## zinc scandium niobium oxide ZnSc5Nb6O24 in P1
DFT-r2SCAN results
formation enthalpy: -3.14 eV per atom

## MgMn4N5 in I4/m
DFT-r2SCAN results
formation enthalpy: -0.68 eV per atom

## thorium rhodium arsenide ThRh2As in Pnma
r2SCAN+rVV10 results
formation enthalpy: -1.00 eV per atom

## Zr3Tl2N2 in P-3m1
DFT-r2SCAN results
formation enthalpy: -1.11 eV per atom